Pb₃SeTe₂ in No. 71, -1% biaxial strain in the (001) plane; BEEF-vdW; strain energy per atom 1.685 meV/atom; half-trace of the in-plane stress tensor (compression negative) -0.782 GPa
La₃RuZn₂ in No. 123; PBEsol+DMFT; largest local d moment surviving at long times in the paramagnet 0.189 Bohr magnetons; largest equal-time local magnetic moment of any d shell 1.505 Bohr magnetons; quasi-particle mass in units of the bare band mass 1.061
ZrF₄ in No. 43; GGA-PBEsol; low-frequency dielectric constant 9.2
Co₃Si in No. 221; PBEsol+SOC; magnetization M 0.67 Bohr magnetons per atom
BaLaRuO₄ in No. 107; GGA-PBEsol; computed bandgap 0.00 eV
Zn₂Ge₂P₂SbAs in No. 1, +2.4% biaxial strain in the (001) plane; r²SCAN; computed bandgap 0.57 eV
B2 CoFe in No. 221, +2.4% biaxial strain in the (110) plane; GGA-PBEsol (remark: without LO-TO splitting); highest Γ-point phonon frequency 257 cm^-1
CoNiCuAl₂ in No. 156; PET-OMat-S (machine-learned potential); volume 13.3 Å^3/atom